Computed values

compound	system	theory	result
gaseous MnCl(CO)4	name: tetracarbonylchloromanganese	ωB97M-V//ωB97X-D3(BJ)	weight of Mn-centered 3d orbitals in the vertical-ionization hole orbital 68 %; weight of Cl-centered 3p orbitals in the vertical-ionization hole orbital 16 %; weight of O-centered 2p orbitals in the vertical-ionization hole orbital 8 %; weight of C-centered 2p orbitals in the vertical-ionization hole orbital 6 %; root-mean-square radius of the orbital emptied on vertical ionisation 1.6 Å
gaseous MnBr(CO)5	name: bromopentacarbonylmanganese	ωB97M-V//ωB97X-D3(BJ)	weight of Mn-centered 3d orbitals in the vertical-ionization hole orbital 66 %; weight of Br-centered 4p orbitals in the vertical-ionization hole orbital 20 %; weight of O-centered 2p orbitals in the vertical-ionization hole orbital 8 %; weight of C-centered 2p orbitals in the vertical-ionization hole orbital 5 %; root-mean-square radius of the orbital emptied on vertical ionisation 1.7 Å
gaseous Mn(CO)3	name: tricarbonylmanganese	ωB97M-V//ωB97X-D3(BJ)	weight of Mn-centered 3d orbitals in the vertical-ionization hole orbital 73 %; weight of C-centered 2p orbitals in the vertical-ionization hole orbital 14 %; weight of O-centered 2p orbitals in the vertical-ionization hole orbital 12 %; root-mean-square radius of the orbital emptied on vertical ionisation 1.5 Å